First-principles data

1. TiN (titanium nitride) (R3m): PBEsol (ρλ)_ab 32.62 10⁻¹⁶ Ω m², ρλ figure of merit for c-axis transport 52.26 10⁻¹⁶ Ω m², E − E_rocksalt 98.43 meV atom⁻¹
2. TiZnGe (titanium zinc germanide) (P-6m2): PBEsol (ρλ)_ab 14.94 10⁻¹⁶ Ω m², ρλ figure of merit for c-axis transport 8.925 10⁻¹⁶ Ω m²